Simulation summary

Task: estimate the WC result for CuZnSSe (P3m1).
Answer: calculated E<sub>g</sub> 0.00 eV

Task: estimate the DFT-LDA result for In<sub>4</sub>PAs<sub>3</sub> (I2<sub>1</sub>2<sub>1</sub>2<sub>1</sub>).
Answer: calculated E<sub>g</sub> 0.00 eV